Computed values

Formula, Space group, Theory, Result
francium yttrium indium chloride (Fr2YInCl6), Fm-3m, r²SCAN+rVV10, highest Cl NQR frequency 3.64 MHz
francium thallium scandium bromide (Fr2TlScBr6), Fm-3m, r²SCAN+rVV10, highest Br NQR frequency 49.4 MHz
Fr2NaLaCl6, Fm-3m, r²SCAN+rVV10, highest Cl NQR frequency 1.52 MHz
rubidium silver gadolinium chloride (Rb2AgGdCl6), Fm-3m, r²SCAN+rVV10, highest Cl NQR frequency 4.57 MHz
cesium thallium indium chloride (Cs2TlInCl6), Fm-3m, r²SCAN+rVV10, highest Cl NQR frequency 11.3 MHz
francium sodium bismuth iodide (Fr2NaBiI6), Fm-3m, r²SCAN+rVV10, highest I NQR frequency 179 MHz
strontium iron rhodium oxide (Sr2FeRhO6), Fm-3m, r²SCAN+U, highest O NQR frequency 1.75 MHz
Sr-Mg-Zn-Al compound SrMgZn2Al2, P-3m1, r2SCAN meta-GGA, highest Al NQR frequency 2.57 MHz